Calculated properties

Calculations on the reaction O-[C4H12NSi]* + Ru(EtCp)2 → O-Ru(EtCp)* + [C4H12NSi]EtCp (Ru(EtCp)2 = bis(ethylcyclopentadienyl)ruthenium) at a full inhibitor layer of bis(dimethylamino)dimethylsilane (bound by SiMe2(NMe2)2 + H* → SiC4H12N* + C2H7N; 2.1 per nm²), less one molecule per cell, on amorphous SiO2 with 4.1 OH per nm² (1.45 nm² cell) with r2SCAN+rVV10 (remark: not checked against measurements; a higher saddle may lie on the way; an unconfirmed saddle; one patch of a glass that a learned potential made; the reference layer relaxed to a lower form; the slab has a lower form) yield a ΔE‡ relative to the separated reactants of 2.99 eV and an E_a from the adsorbed state of 3.96 eV. Calculations on an O atom (neighbours Ga at 1.87 Å (which has 3 O), In at 2.09 Å (5 O), In at 2.13 Å (6 O); 2.33 Å from the defect) at an O vacancy (charge +1; the missing O was bonded to 2 In and 1 Ga; nearest metals Ga at 1.3 Å, In at 2.3 Å, In at 3.0 Å, Zn at 3.1 Å and Zn at 3.6 Å) in a-InGaZnO4 obtained at a quenching rate of 270 K ps⁻¹ with HSE06 on r2SCAN geometries (remark: not checked against measurements; a learned potential made the glass; it may ionize in a larger cell; this form is never the stable one in HSE06) yield a contact hyperfine parameter for O-17 of -63.9 MHz, a smallest-magnitude principal value of the ¹⁷O hyperfine tensor of -56.1 MHz, a principal value of A(¹⁷O) with the second-largest magnitude of -56.7 MHz and a largest-magnitude principal value of the ¹⁷O hyperfine tensor of -79.0 MHz.